Calculated properties

Formula; Symmetry; System; Method; Result
InN4Sc3; Pm-3m, cubic; -; r2SCAN meta-GGA; magnetic moment per atom 0.00 μB/atom
PbY8Sc7O16(O2)8; Pm; -; HSE06 hybrid DFT; calculated bandgap 1.95 eV
As6HgSi3Zn2; Pna21, orthorhombic; -; r2SCAN meta-GGA; magnetic moment per atom 0.00 μB/atom
BaFe8O24Sr11; C2/m, monoclinic; -; r2SCAN+U; "largest local moment 3.73 μ_B; saturation magnetization 0.00 T; energy by which FM order is favored over the best competing order -198 meV per magnetic atom"
Ag7O16Se4; Pm, monoclinic; -; r2SCAN meta-GGA; formation energy -0.51 eV per atom
LuMoO3; Pnma, orthorhombic; -; r2SCAN meta-GGA; magnetic moment per atom 0.00 μB/atom
CaF32GeMg2Zn12 (0 1 0) surface; C2, monoclinic; -; r2SCAN+rVV10; surface energy 0.70 J/m2
Dy3CdO2(BH4)2Br4F; P3; U: 5, valence: 3; r2SCAN+U, with Dy³⁺ and U = 5 eV; "position of the highest occupied 4f level (r2SCAN+U) -2.2 eV; bottom of the unoccupied 4f states (r2SCAN+U) 3.2 eV"